DFT results

Compound; Symmetry; Case; Theory; Remark; Result
a-InGaZnO (In:Ga:Zn = 1:1:2); -; "Zn atom (bonded to 4 O; to 5 O without the defect; 2.24 Å from the defect) at an O vacancy (charge 0; the missing O was bonded to 1 Ga and 3 Zn; nearest metals Ga at 1.4 Å, Zn at 1.7 Å, Zn at 2.0 Å, Zn at 2.2 Å and In at 2.9 Å)"; HSE06 on r²SCAN geometries; "such values missed their lab check; a learned potential made the glass"; quadrupole coupling C_Q of ⁶⁷Zn -17.3 MHz
the gas-phase dissociative ionization e⁻ + CH2NMe2 → NMe2 + CH2⁺ + 2 e⁻; -; parent molecule: dimethylaminomethyl radical; B2GP-PLYP-D3(BJ)//ωB97X-D3(BJ); not checked against measurements; thermochemical threshold energy at 0 K 14.33 eV
Ni(PF₃)₃* on Al/Ni-terminated NiAl(110); -; -; RPBE//rev-vdW-DF2; the same calculation in rev-vdW-DF2 missed its lab check; formation energy (against Ni(s), HF(g), PH3(g) and H2(g)) -4.04 eV
non-crystalline In-Zn oxide of metal composition In:Zn = 1:2; -; "O atom (bonded to 3 In and 1 Zn; 3.02 Å from the defect) at interstitial H (charge -1; as H on metal; nearest metals Zn at 1.5 Å, In at 2.2 Å, Zn at 2.5 Å, In at 2.6 Å and Zn at 2.8 Å)"; r2SCAN; "not checked against measurements; a learned potential made the glass; usually not the lowest form at this charge; includes a lasting rearrangement of the glass; without the cell's charged background, about 0.2 eV higher per unit of positive charge; with the core hole its sign may differ"; "initial-state O 1s binding-energy shift (relative to its element's mean in the defect-free film) 0.29 eV; initial-state O 1s binding-energy shift (relative to the same atom without the defect) -0.09 eV"
Ge(111) surface covered with adsorbed hydrogen; -; "reaction SiH2Cl2(g) + H* → SiHCl2* + H2(g) (exchange with a surface group; the two bonds swap partners) at a surface Ge atom, periodic surface cell, 1.25 nm²"; r²SCAN+rVV10; -; "Si-Ge distance at the transition state (a bond that the reaction forms) 2.81 Å; H-H distance at the transition state (a bond that the reaction forms) 1.19 Å; Si-H distance at the transition state (a bond that the reaction breaks) 1.64 Å; Ge-H distance at the transition state (a bond that the reaction breaks) 1.84 Å; lower bound on the transition state's imaginary frequency 1057 cm-1"
Ru(CH₂CHCHCH₂)(CO)₃ adsorbed on the Ru(0001) surface; -; -; detailed balance with unit sticking on optB88-vdW//rev-vdW-DF2; the same calculation in rev-vdW-DF2 missed its lab check on binding energies; "log10 of the desorption rate constant in s⁻¹ (200 °C) -23.8; log10 of the desorption rate constant in s⁻¹ (300 °C) -16.2; log10 of the desorption rate constant in s⁻¹ (400 °C) -10.9"
the gas-phase dissociation ZnEt(NMe2) → Zn(NMe2) + C2H5; -; -; CCSD(T)//ωB97X-D3(BJ); not checked against measurements; bond dissociation energy at 0 K 3.11 eV
parallel bilayer of SnSe2 on ZrSe2 midway between AbC AbC and AbC BcA stacking; -; stacking order: bottom → top, anions: uppercase, in-plane lattices: strained to match; HSE06-D3(BJ) on r²SCAN+rVV10 geometries; "not checked against measurements; sensitive to the layer spacing, which this method didn't relax"; energy relative to AbC AbC stacking 38.41 meV per unit cell
ferroelectric orthorhombic hafnium oxide; -; lutetium substituting for hafnium, spin-polarized, total moment 2 μB at charge state +1 and 1 μB at charge state 0; HSE06 + one-dimensional multiphonon theory; "the same atoms are lower as another defect; the carrier changes its orbital on the way; from an extrapolated curve; near or past the s-wave limit, so it only shows fast capture; such values missed their lab check badly, and real capture can be far faster"; "direct multiphonon capture cross-section at 300 K (hole capture at charge 0) 1.7e-15 cm²; direct multiphonon capture cross-section at 150 K (hole capture at charge 0) 9.2e-16 cm²; direct multiphonon capture cross-section at 450 K (hole capture at charge 0) 2.4e-15 cm²; direct multiphonon capture coefficient at 300 K (hole capture at charge 0) 1.1e-08 cm³/s; activation energy of the capture cross-section near 300 K (hole capture at charge 0) 0.02 eV"
Hf₂Si₂O₅N₂ in the amorphous state; -; reaction Si-N + NH3 → Si-NH2 + H-N of one molecule with one Si-N bond, at one 1.72 Å bond picked as typical, with the attacked Si bonded to 2 O and 2 N, and the leaving N to 3 Si at angles of 109° and 128° to the bond, at the transition state; r²SCAN+rVV10; "a learned potential made the glass; other bonds change too; the attacked bond doesn't fully break"; "Bader charge of the attacked Si 3.16 e; Bader charge of the leaving N -2.15 e; Bader charge of the molecule's N -1.48 e; Bader charge of the transferred H 0.45 e"
amorphous In-Ga-Zn oxide (In:Ga:Zn = 1:4:1); -; O atom (bonded to 3 Ga at 1.86 to 1.90 Å), defect-free, quenched sample 1; HSE06 on r²SCAN geometries; "such values missed their lab check; a learned potential made the glass"; quadrupole coupling C_Q of ¹⁷O 5.39 MHz
aqueous substitution reaction between H₂SO₄ and Sn(OH)₃(OSn(OH)₃) yielding Sn(OH)₃(OS(O)₂(OH)) and Sn(OH)₄; -; undissociated solutes at 1 mol L⁻¹ in pure water, no explicit solvent molecules; LC-ωPBE-D3(BJ)/SMD//B3LYP-D4; checked against only a few measurements; Gibbs energy of reaction at 25 °C -23.5 kJ/mol
non-crystalline Ga-Zn oxide of metal composition Ga:Zn = 2:1; -; "O atom (bonded to 3 Ga; 3.49 Å from the defect) at an O vacancy (charge +2; the missing O was bonded to 2 Ga and 1 Zn; nearest metals Zn at 2.6 Å, Ga at 2.9 Å, Ga at 3.0 Å, Ga at 3.1 Å and Ga at 3.2 Å)"; LAK on r²SCAN geometries; "such values missed their lab check; a learned potential made the glass"; quadrupole coupling C_Q of ¹⁷O 4.08 MHz
lone W atom on a substrate-free pristine 1H-MoTe₂ single layer; -; -; RPBE on r²SCAN+rVV10 geometries; "not checked against measurements; assumes that the spin changes freely"; barrier to pass through the sheet from its deepest site 4.02 eV
Cu(111) surface reaction cyclo[CH(O)CH₂CH₂CHCHCH₂CH₂CH]* → 1,5-cyclooctadiene* + O*; -; cod: 1,5-cyclooctadiene; harmonic transition-state theory on optB88-vdW//rev-vdW-DF2; the same calculation in rev-vdW-DF2 missed its lab check on barriers; "log10 of the forward rate constant in s⁻¹ (200 °C) 6.3; log10 of the forward rate constant in s⁻¹ (300 °C) 7.5; log10 of the forward rate constant in s⁻¹ (400 °C) 8.4; log10 of the backward rate constant in s⁻¹ (300 °C, per site at unit coverages) 4.9"
TiC; Fm-3m; (111) surface, 17.5 Å slab, with a stepped cut in a cell of 6.12 × 6.12 Å at 60°, for the Ti atom 1.33 Å below the outermost atom; r2SCAN; r2SCAN probably overstates the clean faces' magnetism; "Bader charge 1.53 e; shortest Ti-C distance 2.024 Å; atomic magnetic moment 0.16 μB"
fcc Al(111) dosed at random with H to 8.1 atoms/nm² and then annealed; -; mean over 2 configurations, 111 Å² surface unit cell; r2SCAN; -; mean Al-H bond length between added atoms and the substrate 1.77 Å
β-Si₃N₄(0001) with surface densities of 6.0 NH₂/nm² and 6.0 NH/nm²; -; "etch step (*N)Si(OH)3 + HF(g) → *NH + SiF(OH)3(g) (HF breaking the last Si-N back bond; once the site has reacted with 2 H2O), 1.50 nm^2 surface supercell"; ωB97M-V//r²SCAN+rVV10 with a CCSD(T) cluster correction; not checked against measurements; "adsorption energy before reaction (negative if bound) -0.69 eV; reaction energy (from the separated reactants to the separated products) -0.52 eV; reaction energy (from the separated reactants to the adsorbed products, before desorption) -1.67 eV; desorption energy of the gaseous product 1.15 eV"
a-InGaZnO₄ (cooling rate 3 K/ps); -; "O atom (neighbours Zn at 1.93 Å (which has 4 O), Zn at 1.95 Å (4 O), In at 2.09 Å (4 O); 2.31 Å from the defect) at an O vacancy (charge +1; the missing O was bonded to 1 In, 1 Ga and 2 Zn; nearest metals Zn at 1.9 Å, Ga at 2.0 Å, In at 2.5 Å, Zn at 2.9 Å and Ga at 3.7 Å)"; HSE06 on r²SCAN geometries; "a learned potential made the glass; this form is never the stable one in HSE06"; "net s spin on the atom (in its PAW sphere) 0.004 electrons; net p spin on the atom (in its PAW sphere) 0.052 electrons"
additional Cu atom in carbon-doped oxide (SiCOH) with one methyl per Si atom; -; charge state -1, E_F at midgap, averaged over the lowest-energy site of each cell; r²SCAN+rVV10 on r²SCAN geometries; "not checked against measurements; the glass is a bond-switching model"; "solution energy (against bulk Cu) 3.92 eV; solution energy (against a free Cu atom) -0.21 eV"
diamond (carbon); -; pair made of substitutional beryllium and substitutional oxygen, charge state -2, Cs symmetry; r2SCAN; -; "mean distance from O to 2 C neighbours (for the defect's O) 1.429 Å; bond length Be-O (at the defect) 1.589 Å; net spin moment 0 μB"
O vacancy near the interface between monoclinic HfO₂(001) and amorphous SiO₂, HfO₂ on top; -; 1.5 Å into the monoclinic HfO2 from interface 1, total charge +2, reaction: H in the O vacancy + H on a nearby anion → the vacancy + H2; HISS; "one path at one site in one model; not checked against measurements"; "forward barrier 1.83 eV; reverse barrier 0.23 eV; reaction energy (final less initial state) 1.60 eV"
gaseous SiF3(NCO); -; name: trifluoro(isocyanato)silane; ωB97M-V without VV10//ωB97X-D3(BJ); -; dipole moment 0.24 D
rutile TiO2 with 2 Sc for Ti and 1 O vacancy in 8 formula units; -; lowest arrangement found, (101) film clamped to the lattice of MoO2, space group P1, the ideal rutile cell's axes; PBEsol; "the same calculation in r2SCAN+rVV10 missed its lab check; r2SCAN+rVV10 missed a lab check of how strain shifts anatase's soft mode; undoped rutile TiO2 comes out much too soft"; "soft-mode frequency along a 192 cm-1; soft-mode frequency along b 204 cm-1; soft-mode frequency along c 251 cm-1; soft-mode share of the ionic permittivity along a 0.24; soft-mode share of the ionic permittivity along b 0.49; soft-mode share of the ionic permittivity along c 0.21"
PdSi; Pnma; off-center O on Pd's site; RPBE; not checked against measurements; "formation energy relative to that of O's most stable site (extreme Pd-rich limit, where a native defect costs no energy) 0.33 eV; formation energy relative to that of O's most stable site (extreme Si-rich limit, where a native defect costs no energy) 0.00 eV; formation energy relative to that of O's most stable site (chemical potentials midway between their two extremes) 0.00 eV"
non-crystalline Ga-Zn oxide of metal composition Ga:Zn = 1:1; -; "Zn atom (with a share of the trapped electrons; neighbours O at 1.92 and 1.93 Å; nearest metal Zn at 2.44 Å; 4.16 Å from the defect) at interstitial H (charge -1; as a hydroxyl; nearest metals Ga at 2.4 Å, Zn at 2.4 Å, Zn at 2.7 Å, Zn at 3.1 Å and Zn at 3.2 Å)"; r2SCAN; "not checked against measurements; a learned potential made the glass; metals trap two of the electrons, and in HSE06 such forms are almost never as stable as charge +1; includes a lasting rearrangement of the glass; without the cell's charged background, about 0.2 eV higher per unit of positive charge; with the core hole its sign may differ"; "initial-state Zn 1s binding-energy shift (relative to its element's mean in the defect-free film) 1.16 eV; initial-state Zn 1s binding-energy shift (relative to the same atom without the defect) 0.46 eV"
SrNi2P4; Fddd; r2SCAN structure, axes a < b < c; PBEsol; -; "product ρλ of resistivity and mean free path (constant mean free path, along a) 27.1 ×10⁻¹⁶ Ω m²; product ρλ of resistivity and mean free path (constant mean free path, along b) 17.3 ×10⁻¹⁶ Ω m²; product ρλ of resistivity and mean free path (constant mean free path, along c) 30.6 ×10⁻¹⁶ Ω m²; product ρλ of resistivity and mean free path (constant mean free path, from the conductivity's mean over directions) 23.6 ×10⁻¹⁶ Ω m²"
single gas-phase pair of neutral He and Rb atoms; -; most stable electronic state found, E = 0 for the dissociated atoms; scalar-relativistic CCSD(T); not checked against measurements; "interaction energy (1.3 Å apart) 9.764 eV; interaction energy (1.4 Å apart) 6.982 eV; interaction energy (1.5 Å apart) 4.964 eV; interaction energy (1.6 Å apart) 3.516 eV; interaction energy (1.8 Å apart) 1.762 eV; interaction energy (2 Å apart) 0.903 eV"
acetylacetone (enol) adsorbed on α-cristobalite SiO2(101) with 4.9 F per nm²; -; adsorbed without dissociation, 0.61/nm²; r²SCAN+rVV10; -; "deformation energy of the surface 0.03 eV; deformation energy of the adsorbate 0.01 eV; interaction energy of the deformed adsorbate and surface -0.61 eV; nonlocal dispersion term of the adsorption energy -0.29 eV"
Be-alloyed rock-salt MgO containing 2 Be in place of Mg per 16 formula units; -; lowest arrangement found, stress-free, space group Cc; HSE06 on r²SCAN+rVV10 geometries; not checked against measurements; calculated band gap 6.36 eV
an interstitial N2 molecule in amorphous In-Ga-Zn oxide (In:Ga:Zn = 2:1:3); -; mean over sites beside voids, Fermi level at the conduction band minimum, against N2 gas; DD-PBE0; "a learned potential made the glass; not checked against measurements; without dispersion"; formation energy (charge 0) 1.79 eV
Si(110) with top-site H termination (one H per top Si atom) and 7.2 F per nm² substituted for H; -; reaction H(surface) + HF(g) → F(surface) + H2(g), 1.25 nm^2 surface supercell; rev-vdW-DF2//r²SCAN+rVV10; r2SCAN+rVV10 missed its lab check on metals; "mean reaction energy (from zero up to this coverage) -0.94 eV; mean reaction energy (from 4.8 per nm² up to this coverage) -0.87 eV"